Calculations on an O vacancy with added 2 Cl near the interface of SiO2 on Si(001) (model 2) (in the silicon, 0.8 Å away from interface 1) with HSE06 (remark: one site in one model; a metastable level; this method missed its lab check) yield a +2/+1 trap level above the silicon valence band edge of 0.14 eV.